YFe2Al3 in No. 191 by DFT (PBE) → formation enthalpy -0.35 eV per atom
BiGeSbTe4 in I-4m2 by r2SCAN meta-GGA (remark: doubtful: it includes the strain energy of another functional's geometry) → formation enthalpy -0.01 eV per atom
CuAlAsCl in No. 160 by PBE+D3(BJ) → formation enthalpy -0.28 eV per atom
Cs3NbAl2C3 in No. 189 by PET-OMat-S (machine-learned potential) → formation enthalpy 0.52 eV per atom
WReTe4 in No. 187 by PET-MAD-S 1.6 (machine-learned potential) (remark: doubtful: it includes the strain energy of another functional's geometry) → formation enthalpy 0.08 eV per atom
CsRbZrCl6 in No. 216 by SevenNet-0 (machine-learned potential) → formation enthalpy -2.06 eV per atom
ordered Mo0.5W0.5Co3 in No. 187 by PET-OMat-S (machine-learned potential) → formation enthalpy -0.08 eV per atom
low cristobalite (silica) by AM05 → formation enthalpy -2.73 eV per atom [experiment: formation enthalpy = -909.5 kJ/mol (α-cristobalite, 298 K)]
Pb2BiNbO6 in No. 123 by DFT (PBE) → formation enthalpy -1.47 eV per atom
Ni2AgTe4 in No. 227 by DFT (PBEsol) → formation enthalpy -0.16 eV per atom
Sr2ZrSnO6 in No. 225 by AM05 (remark: doubtful: it includes the strain energy of another functional's geometry) → formation enthalpy -2.88 eV per atom
Al2CoNi in P4/mmm by PET-OMat-S (machine-learned potential) → formation enthalpy -0.62 eV per atom
Mn4InAlB4 in Cmmm, spins ferromagnetic by WC (remark: doubtful: it includes the strain energy of another functional's geometry) → formation enthalpy -0.31 eV per atom
Pb2Sn2SeTe3 in Pmmm by DFT (PBEsol) → formation enthalpy -0.36 eV per atom
Ru2PdIrSi2 in No. 187 by DFT (PBE) → formation enthalpy -0.28 eV per atom
cubic zirconia by DFT (PBEsol) → formation enthalpy -3.52 eV per atom [experiment: ZrO2 (phase not stated): formation enthalpy = -1097.5 kJ/mol (298 K)]
Bi2RuFeO6 in No. 25 by DFT-LDA (remark: doubtful: it includes the strain energy of another functional's geometry) → formation enthalpy -1.29 eV per atom
xenotime yttrium phosphate by r2SCAN meta-GGA (remark: doubtful: it includes the strain energy of another functional's geometry) → formation enthalpy -3.36 eV per atom
Fe3Ag3Se4 in No. 8 by PET-OMat-S (machine-learned potential) → formation enthalpy 0.03 eV per atom
ordered MoS0.8Se1.2 in No. 164 by WC (remark: doubtful: it includes the strain energy of another functional's geometry) → formation enthalpy -0.57 eV per atom
Nb4CN2 in No. 139 by DFT (PBE) → formation enthalpy -0.90 eV per atom
Sr2HfSnO6 in I4/m by r2SCAN meta-GGA → formation enthalpy -3.08 eV per atom
In3Al3As2Sb4 in No. 8 by SevenNet-0 (machine-learned potential) → formation enthalpy -0.19 eV per atom
Li5TaSe5 in No. 12 by LAK → formation enthalpy -1.10 eV per atom